Simulation summary

We ran HSE06 hybrid DFT on the (110) surface of Ti-Ru compound Ti₅Ru₃ in P4/mmm (10.8 Å slab) and found that its calculated band gap E_g is 0.0 eV.
When an isolated sheet of titanium selenide Ti₃Se₂ in I4/mmm (layer count 2) is calculated with DFT-LDA, the work function Φ is 4.5 eV.
We ran DFT (PBEsol) on the (010) surface of Mn2Ag2AlS6 in C2/m (10.1 Å film) and found that its average nearest-neighbor distance is 2.285 angstrom, its extent of the slab's atomic coordinates along the surface normal is 8.662 angstrom and its minimum atomic pair distance r_min is 2.215 angstrom.
We ran PET-OMAD-S (machine-learned potential) on the (110) surface of Ta-Rh compound Ta₅Rh in P4/mmm (9.2 Å slab) and found that its E_surf is 2.5 J m-2.
We ran DFT (PBEsol) on Pb substituting for Al in Zr3CuAl3Si2 in P31m (1 in 9) and found that its substitution energy is 2.2 eV.
When neutral Ge_Si (site 1 of 4) in Ge₂Si in Cm (supercell size: 72 atoms) is calculated with r2SCAN meta-GGA, the mean outward relaxation of the nearest neighbours around the defect is 0.040 angstrom and the maximum displacement of a host atom from its unrelaxed position is 0.042 angstrom.
When the (001) surface of Mn-Pt-Zn compound MnPt₂Zn₈ in Immm (10.5 Å slab) is calculated with DFT (PBEsol) (remark: not the ground state), the E_surf is 1.6 J m-2.
When a (001)-oriented Hf₂Zr₃C₂N₃ surface in I4/mmm (11.4 Å slab) is calculated with PET-OMat-S (machine-learned potential), the E_surf is 0.9 J m-2.
We ran DFT-LDA on Al_Sn (site 2 of 2) in zirconium niobium tin sulfide ZrNbSn₂S₈ in Pm (1 out of 8) (remark: doubtful: it includes the strain energy of another functional's geometry) and found that its substitution energy is -1.4 eV.
When Ag_Au (site 5 of 7) in Pd-Au-Cu-Sn compound Pd₂Au₇CuSn₆ in Pm (Ag doping level: 14.3%) is calculated with DFT-LDA (remark: doubtful: the cells may differ in a second way, such as a distortion that only some of them made, so their differences needn't come from the stated change), the D(E) averaged from about 0.4 eV below to about 0.4 eV above E_F is 0.371 states/eV per atom.
When Lu_W (site 2 of 2) in monoclinic WO₃ in P2₁/c (1 out of 8) is calculated with vdW-DF2 (remark: doubtful: a missing or small moment may come from starting with too little spin, or none), the calculated largest spacing between adjacent energy levels near the Fermi level is 1.560 eV and the calculated gap between the highest occupied and lowest unoccupied levels is 0.000 eV. In the lab, undoped WO3 (P21/c) shows a band gap of 2.8 eV (approximate).
We ran CAM-B3LYP on the W-Fe-Al compound W₂Fe₃Al₂ in R3m (remark: doubtful) and found that its calculated largest spacing between adjacent energy levels near the Fermi level is 2.714 eV and its calculated gap between the highest occupied and lowest unoccupied levels is 2.714 eV.
We ran r2SCAN meta-GGA on Au_Pd in A15 V₃Pd (1 out of 8) and found that its unit-cell edge length a is 4.789 angstrom, its ⟨d_NN⟩ (dopant site, 12-fold coordination) is 2.699 angstrom and its lattice volume change on a per-atom basis is 0.481 %.
We ran r2SCAN meta-GGA on the (11-20) surface of Cd3ZnS3Te in P3m1 (8.3 Å film) and found that its calculated band gap E_g is 2.0 eV.
When the cadmium tin telluride Cd₃SnTe₄ in Pm3̄m is calculated with MACE-MPA-0 (machine-learned potential), the E_f is -0.3 eV atom⁻¹.
We ran HSE06 hybrid DFT on the (100) surface of barium magnesium yttrium oxide BaMgY₂O₅ in Immm (3.8 Å slab) and found that its E_surf is 1.1 J m-2.
We ran SevenNet-0 (machine-learned potential) on the (100) surface of holmium titanium germanide HoTiGe in P4/nmm (4.0 Å slab) and found that its E_surf is 1.3 J m-2.
We ran rVV10 on a neutral Cu interstitial in W2V2S5Te3 in P3m1 (36-atom cell, from the pure elements) and found that its energy of formation is -0.3 eV.
When neutral Ta_Nb in tantalum niobium germanide TaNb₄Ge₃ in C2/c (32-atom supercell, elemental reference states) is calculated with PET-MAD-S 1.6 (machine-learned potential), the energy of formation is 0.2 eV.
We ran r2SCAN meta-GGA on neutral V_Pt (site 1 of 3) in Ca-Pt-Au-Sn compound Ca₂Pt₄AuSn₃ in P4̄m2 (30-atom supercell, elemental reference states) and found that its energy of formation is 1.4 eV.
We ran HISS on neutral V_S (next to 2 Ti and 1 Zr) in a sheet of zirconium titanium sulfide Zr₂TiS₆ (supercell size: 27 atoms) and found that its net spin magnetisation per cell is 2 μB and its max. atomic spin moment m_s is 0.792 μB.
When the (100) surface of calcium zinc phosphide CaZnP in C2/m (9.6 Å slab) is calculated with rSCAN (remark: doubtful: it includes the strain energy of another functional's geometry), the E_surf is 1.1 J m-2.
We ran SCAN on the (010) surface of RaAg2SnS4 in I222 (14.5 Å film) and found that its VBM depth below vacuum is 5.6 eV.
When Zr_Ca in calcium yttrium selenide CaYSe₂ in P4/mmm (1 out of 8) is calculated with r2SCAN+SOC, the D(E) averaged from about 0.4 eV below to about 0.4 eV above E_F is 0.339 states/eV per atom.